Computed values

According to r²SCAN+rVV10, In3AsP2 in Cc has a shear modulus μ of 32 GPa and a Young's modulus E of 83 GPa.

According to r²SCAN+U+rVV10, MgSO4 in Cmcm has a shear modulus μ of 58 GPa and a Young's modulus E of 141 GPa.

According to r²SCAN+rVV10, Hf2Ge in I4/mcm has a shear modulus μ of 105 GPa and a Young's modulus E of 254 GPa.

According to r²SCAN+D4, Ta2Te3 in C2/m has a shear modulus μ of 24 GPa and a Young's modulus E of 60 GPa.

According to r²SCAN+rVV10, Sc3P2 in Pnma has a shear modulus μ of 65 GPa and a Young's modulus E of 162 GPa.

At the r2SCAN level, Na8BeAl4Si7O24Cl2 in P-4 shows a shear modulus μ of 29 GPa and a Young's modulus E of 64 GPa.

According to r2SCAN, rock-salt GaTe has a shear modulus μ of 23 GPa and a Young's modulus E of 61 GPa.

According to r2SCAN, Ca5Al6O14 in Cmc21 has a shear modulus μ of 50 GPa and a Young's modulus E of 130 GPa.

At the r2SCAN level, MnCo4Ga5 in P4/mmm shows a shear modulus μ of 75 GPa and a Young's modulus E of 194 GPa.

According to r²SCAN+rVV10, Ga2Al2SnSb2Se in Fmm2 has a shear modulus μ of 30 GPa and a Young's modulus E of 76 GPa.

At the r²SCAN+rVV10 level, MgCd4O5 in I-4 shows a shear modulus μ of 19 GPa and a Young's modulus E of 55 GPa.

At the r2SCAN level, TiTa in P21/m shows a shear modulus μ of 49 GPa and a Young's modulus E of 131 GPa.